Within GGA-PBEsol, S at the Rh/TaN coincidence phase boundary, (111) plane of Rh against the N-terminated (0001) plane of WC-type TaN (areal solute density 1/1.00 nm⁻², commensurate 16:13 surface cells, θ = 13.9°, ε(TaN) = 1.5%, 1.5%) (remark: the same calculation in r2SCAN missed its lab check; an idealized interface, with no sites tried inside the TaN; the fracture surfaces are metastable) is found to have a Rice-Wang change in the work of separation per solute atom (negative if embrittling) (solute on the TaN fracture surface) of -0.76 eV.